DFT results

TaW [Pm-3m]; EAM (force field); volume 16.8 Å³ per atom
Cl1 K1; DFT-LDA; shear modulus (Hill average) 11.74 GPa; Young's modulus (Hill average) 30.38 GPa; elastic constant C11 60.13 GPa; elastic constant C12 6.73 GPa; elastic constant C44 6.27 GPa; vs measured: shear modulus 10.5 GPa (treated as isotropic solid), Young's modulus 24.25 GPa (NaCl structure, polycrystal, 298 K, Voigt-Reuss-Hill average of single-crystal constants, from single-crystal elastic constants), C11 40.5 GPa (sylvite, single crystal, 298 K), C12 6.9 GPa (sylvite, single crystal, 298 K), C44 6.25 GPa (rocksalt)
Ga2 La1 O6 Y1 [P4/mmm, no. 123]; WC; calculated band gap 3.02 eV
Ga1 In3 S1 Se3 [P3m1, no. 156], (0001) in-plane biaxial strain of +0.5%; PBE+D3(BJ); strain normal to the (0001) plane -0.315 %
Se1 Te3 W2 [P3m1, no. 156], -2.4% (0001) biaxial strain, out-of-plane dimension fixed; PBE+D3(BJ) (remark: without LO-TO splitting); highest zone-center phonon 281 cm⁻¹
Bi1 Br1 Mn2 [P3m1, no. 156]; DFT (PBE); magnetic moment 0.00 μB per atom
Co1 Cu1 Si4 [R-3m, no. 166], (0001) in-plane biaxial strain of +1.5%; DFT (PBEsol); volume 13.7 Å³ per atom
Fe6 Hf1 Si6 [P6/mmm, no. 191]; DFT (PBE) (remark: not the ground state); density of states within about 0.4 eV of the Fermi level 0.832 states/eV per atom; spin polarisation near the Fermi level -42.34 %; largest spin moment on one atom 1.264 μB